Simulation summary

compound, symmetry, theory, result
monoclinic Cu2BaSb2, C2/m, r²SCAN, average Bader volume per Ba atom 26.7 Å3; average Bader volume per Cu atom 16.1 Å3; average Bader volume per Sb atom 30.7 Å3
monoclinic SnLiRbS2, C2/m, r²SCAN+rVV10, average Bader volume per Rb atom 29.2 Å3; average Bader volume per Li atom 3.3 Å3; average Bader volume per Sn atom 29.1 Å3; average Bader volume per S atom 36.1 Å3
tetragonal MoVNb14, P4/mmm, r²SCAN, average Bader volume per Nb atom 17.8 Å3; average Bader volume per V atom 14.3 Å3; average Bader volume per Mo atom 19.4 Å3
monoclinic TaBaNaS4, P21/c, r²SCAN+rVV10, average Bader volume per Na atom 10.1 Å3; average Bader volume per Ba atom 26.3 Å3; average Bader volume per Ta atom 14.3 Å3; average Bader volume per S atom 33.4 Å3
Sc8OsAg2, C2/m, r²SCAN, average Bader volume per Sc atom 14.1 Å3; average Bader volume per Os atom 45.5 Å3; average Bader volume per Ag atom 39.2 Å3
tetragonal HfGeTe, P4/nmm, r²SCAN+rVV10, average Bader volume per Hf atom 14.7 Å3; average Bader volume per Ge atom 19.4 Å3; average Bader volume per Te atom 34.5 Å3
triclinic C15H26Br2N2Zn, P1, r²SCAN+rVV10, average Bader volume per N atom 8.4 Å3; average Bader volume per H atom 6.5 Å3; average Bader volume per Zn atom 11.9 Å3; average Bader volume per C atom 7.6 Å3; average Bader volume per Br atom 41.4 Å3
monoclinic PuFeCsS3, P21/m, r²SCAN+rVV10, average Bader volume per Cs atom 36.8 Å3; average Bader volume per Fe atom 12.7 Å3; average Bader volume per Pu atom 20.0 Å3; average Bader volume per S atom 31.2 Å3